DFT results

A neutral Ag-on-Al antisite (site 2 of 2) in Ag2Al in P-62m (27-atom cell, Al-rich) was studied in GGA-PBEsol (remark: doubtful), where its formation energy equals 0.06 eV. Within DFT-LDA, L12 Pd3Fe in Pm-3m is found to have a net magnetic moment μ of 1.06 μ_B/atom. In the lab, Pd3Fe (Pm-3m) shows a saturation moment per atom of 1 μB (Cu3Au type, approximate value). MgYAg2 in P4/mmm was studied in r2SCAN+SOC, where its average volume per atom equals 21.1 Å³/atom. Within WC, IrTiGe(11-20) in P-6m2 (slab thickness = 10.6 Å) is found to have a workfunction of 4.61 eV. Within HSE, Al4Co3 in C2/m is found to have a calculated band gap of 0.00 eV. Sn2Pb2S3Te in Amm2 was studied in rVV10, where its average volume per atom equals 28.2 Å³/atom. Within r²SCAN, N substituting for O (site 1 of 3) in V2O5 in Fdd2 (10% N) is found to have a total magnetization of the cell of 1 μB and a largest atomic spin magnetic moment of 0.639 μB. Within GGA-PBEsol, MnCu2TeO6 in R3 (remark: doubtful) is found to have a largest atomic spin magnetic moment of 2.365 μB. A sheet of Hf2ZrTiSe8 in C2/m (1 layer) was studied in PET-OMAD-S+D3(BJ) (machine-learned potential), where its cleaving energy equals 0.77 J/m². A neutral vacant silicon site (Va_Si) in AlBaSiF in P4/nmm (cell size N_atoms = 32) was studied in HISS (remark: doubtful), where its total magnetization of the cell equals 0.500 μB and its largest atomic spin magnetic moment equals 0.033 μB. Within r²SCAN, a thin (10-11)-oriented layer of Cu2LaP2 (~12 Å thick, indexed on the ordered crystal's axes, outermost La replaced by Gd) is found to have a calculated band gap of 0.00 eV. A cadmium atom occupying a palladium lattice site (Cd_Pd) (site 2 of 3) in Sn2Pd3Mg2 in R3m (sublattice concentration 1/12) was studied in HSE (remark: doubtful: it includes the strain energy of another functional's geometry), where its substitutional energy equals 2.17 eV. A neutral Ga vacancy in Ca5MgGa2 in Fmmm (32-atom cell) was studied in HSE, where its electronic density of states near the Fermi level (within about 0.4 eV) equals 0.683 states/eV per atom. A neutral monovacancy (Va_Ru) (site 1 of 2) in ruthenium in R-3m (cell size N_atoms = 36) was studied in r²SCAN, where its electronic density of states near the Fermi level (within about 0.4 eV) equals 0.860 states/eV per atom. Within GGA-PBEsol, Sn8Rh4La3Ca in Cm is found to have an average volume per atom of 22.7 Å³/atom. Within rVV10, BiSF in Pnma is found to have an electron effective mass of 0.49 m_0.